First-principles data

| crystal | symmetry | system | theory | remark | formation energy [eV] |
|---|---|---|---|---|---|
| chalcopyrite CuAlSe2 | I-42d | neutral Se vacancy, 32-atom cell, from the pure elements | r2SCAN | doubtful: it includes the strain energy of another functional's geometry | 3.67 |
| InN₃ScY | Imm2, #44 | neutral antisite scandium on the indium sublattice, 30-atom cell, from the pure elements | PET-OMat-S (machine-learned potential) | - | -4.36 |